{"compound": "VF4", "space_group": "I4/mmm", "system": "element: V", "method": "r2SCAN+U (U by linear response)", "r²SCAN+U bandgap E_g (U from r²SCAN linear response, no V) [eV]": 4.16}